Computed values

formula, space group, system, method, remark, result
Cu3As, "I-43d, #220", -, r²SCAN, -, shear modulus 42 GPa; Young's modulus 113 GPa
K2ZnSi, Cmcm, -, HSE, -, computed band gap 0.76 eV
Bi2Sn4SiO13, "C2/c, #15", -, r2SCAN+rVV10, -, volume 13.1 Å³/atom
Sn(SO4)2, "Pc, #7", carriers: electrons, HSE, -, "electron mass in HSE06, in the lightest direction 0.56 mₑ; electron mass in HSE06, in the heaviest direction 0.64 mₑ; assured density-of-states mass of the electrons in HSE06 0.58 mₑ; complexity factor of the electrons in HSE06 1; assured complexity factor of the electrons in HSE06 1; least vertical distance from the electrons' band to the next, near its edge, in HSE06 1.94 eV"
Sr5CuIr4O18, "P1, #1", -, HSE, -, computed band gap 2.00 eV
Ta26CuC27, "Fm-3m, #225", without spin polarization, r²SCAN, -, density 14.11 g/cm³; cohesive energy 8.33 eV/atom; states at Fermi level 0.232 per eV per atom
CsNb6O5(BO3)2, P-3m1, -, r²SCAN, -, net moment 0.00 μB/atom
AgCu2TaSe4, "P-42m, #111", -, r²SCAN, -, density 6.14 g/cm³; energy above competing phases 110 meV/atom; cohesive energy 4.05 eV/atom
Co2NiSn3, "Cmmm, #65", -, r²SCAN, -, bulk modulus 112 GPa
CuBe3AlO5, "R-3m, #166", (01-12) facet, r2SCAN+U, -, ionization energy 3.99 eV
ScHfTi2N4, "R-3m, #166", -, r²SCAN, -, net moment 0.00 μB/atom
LiBa8Cu3(AsO4)7(SO4), "P1, #1", -, r2SCAN+U, the magnetic order is undecided, net moment 0.02 μB/atom